Computed values

| Formula | Symmetry | measured | Functional | Result |
|---|---|---|---|---|
| vacancy-ordered double perovskite rubidium hafnium chloride | - | - | r2SCAN0 | ΔE_f -2.34 eV atom⁻¹ |
| LiBF4 (lithium fluoroborate) | Cc | LiBF4 (P3121): density = 1.967 g/cm³ | PBE0 | calculated E_g^dir 11.24 eV; theoretical density 1.87 g cm⁻³; energy above the convex hull of competing phases -90 meV atom⁻¹ |
| ULi2N2 | I4_1/amd | - | PBE | V/N 11.5 A^3/atom |
| TlMgIBr2 | Pnma | - | r2SCAN+rVV10 | theoretical density 5.65 g cm⁻³; energy above the convex hull of competing phases 44 meV atom⁻¹; atomization energy per atom 2.99 eV atom⁻¹ |
| MoWO3N | Pc | - | r2SCAN | V/N 11.4 A^3/atom |
| HfBaP2 | R-3m | - | r2SCAN | modulus of rigidity 49 GPa; E-modulus 121 GPa |
| LaNaCs2Sb2 | P-4m2 | - | HSE06 | calculated energy gap 1.90 eV |
| CuLiF4 | I4/mcm | - | r2SCAN | theoretical density 3.88 g cm⁻³; energy above the convex hull of competing phases 91 meV atom⁻¹; atomization energy per atom 3.60 eV atom⁻¹ |
| double perovskite ReCoCa2O6 | - | - | r2SCAN+U | ΔE_f -2.43 eV atom⁻¹ |
| Ga2AcLaO6 | R32 | - | HSE06 | calculated energy gap 5.13 eV |
| PdCoFe2 | R-3m | - | r2SCAN | ΔE_f -0.06 eV atom⁻¹ |
| Li3VO4 | P63mc | - | an optimally tuned hybrid (PBE-based) | calculated direct–fundamental bandgap difference (optimally tuned hybrid functional) 0.02 eV; tuned SR EXX fraction 25.8 %; spread of the Wannier function used for tuning 0.99 Å² |